Crystal & Space group & Case & Theory & Remark & Result \\
\hline
Co₂CaP₂ & - & (100) slab, around 8 Å in thickness, indices relative to the ordered structure's axes, outermost Ca exchanged for Sr & r²SCAN & - & near-Fermi-level density of states (DOS, window half-width ≈ 0.2 eV) 0.714 states/eV per atom \\
CoBa₂N₂ & No. 139 & - & r²SCAN & - & near-Fermi-level density of states (DOS, window half-width ≈ 0.2 eV) 0.195 states/eV per atom; spin polarization near the Fermi level 72.29 %; largest local magnetic moment (spin contribution) 2.137 μ_B \\
In₅NAs₄ & No. 82 & neutral As self-interstitial (Asᵢ), 30-atom simulation cell, with respect to the elemental phases & BEEF-vdW & doubtful: it includes the strain energy of another functional's geometry & energy of formation 3.2 eV \\
Ge₄HfSnO₈ & No. 10 & neutral Ge vacancy defect (Vac_Ge) (site 2 of 2), supercell of 42 atoms & r²SCAN & doubtful: the result may have an error that comes from the set-up or the analysis & largest local magnetic moment (spin contribution) 0.144 μ_B \\
Al₅CoSc & No. 123 & Au dopant on a Co site (Au_Co), 1 of 4 replaced & r²SCAN & - & length of lattice vector a 4.152 Å; c 6.649 Å; mean distance between the dopant and its 8 nearest neighbours 2.575 Å; volume change per atom 2.716 % \\
Ir₂Cr (001) surface & No. 63 & thickness t = 6.4 Å & HSE06 & - & computed energy gap 0.0 eV \\
Fe₂RhRuP₄ & No. 6 & - & PBEsol+DMFT & - & max. long-lived d moment (PM state) 0.174 μ_B; largest instantaneous d-shell magnetic moment 1.609 μ_B; m*/m_band 1.284 \\
CrAlLa₆O₂ & No. 225 & - & PBEsol & doubtful: two programs disagree under PBEsol & total magnetic moment per atom 0.4 μB/atom \\
chalcopyrite copper indium selenide & No. 122 & Co dopant on an In site (Co_In), 1 of 10 replaced & r2SCAN+rVV10 & - & substitutional energy 1.1 eV \\
GaPd₆CaSr & No. 8 & - & PBEsol & - & E_f -0.6 eV per atom \\
Sn₃Pd₂RuMg₃ (101̄0) surface & No. 189 & thickness t = 6.6 Å & HSE06 & doubtful: it includes the strain energy of another functional's geometry & E_surf 1.1 J/m^2 \\
Nb₃Zr₂Hf₂N₇ (100) surface & No. 12 & thickness t = 9.9 Å & PBEsol & - & E_surf 2.2 J/m^2 \\